At the r2SCAN meta-GGA level, cubic Ta-Nb-Pd compound TaNb6Pd (Pm-3, No. 200) shows a small-sphere absorption in water over the 400–700 nm range of 12 μm²/μm³ and a small-sphere absorption in water over the 700–1350 nm range of 3.1 μm²/μm³.